Co3AgCu4 (space group Cm) was studied in PET-OMat-S (machine-learned potential), where its incompressibility equals 144 GPa.
Al4Ni3Ag (space group P-4m2) was studied in EAM (force field), where its incompressibility equals 108 GPa.
Al4Pd5Y (space group P4/mmm) (in the unit cell of ScPd5Al4) was studied in GGA-PBEsol, where its incompressibility equals 176 GPa.
CuPdRu10 (space group P-6m2) was studied in MACE-MPA-0 (machine-learned potential), where its incompressibility equals 290 GPa.
Mn3Ni7 (space group C2/m) was studied in MACE-MPA-0 (machine-learned potential) (remark: not the ground state), where its incompressibility equals 169 GPa.
Ag5La4Zn (space group Amm2) was studied in PET-MAD-S 1.6 (machine-learned potential), where its incompressibility equals 53 GPa.
C3HgMg2N6 (space group C2/m) was studied in GGA-PBEsol, where its incompressibility equals 97 GPa.
Within GGA-PBEsol, vacancy-ordered double perovskite Cs2PtBr6 (space group Fm-3m) is found to have an incompressibility of 11 GPa.
Within PET-OMat-S (machine-learned potential), Ni3AgIn5 (space group I-4m2) is found to have an incompressibility of 76 GPa.
FeMnNi4Pd2 (space group P4/mmm) was studied in PET-OMat-S (machine-learned potential), where its incompressibility equals 168 GPa.
HfTi4W5 (space group P4/mmm) was studied in r²SCAN, where its incompressibility equals 192 GPa.
CdSe4Zn3 (space group I-42m) was studied in MACE-MPA-0 (machine-learned potential), where its incompressibility equals 51 GPa.
CaCu4In2Sn (space group R-3m) was studied in r²SCAN, where its incompressibility equals 58 GPa.
AlNaSe2 (space group I-42d) was studied in GGA-PBEsol, where its incompressibility equals 29 GPa.
Within MACE-MPA-0 (machine-learned potential), Ge3MnRu4 (space group I4/mmm) is found to have an incompressibility of 251 GPa.
CdCr2VO6 (space group R3) was studied in SevenNet-0 (machine-learned potential), where its incompressibility equals 170 GPa.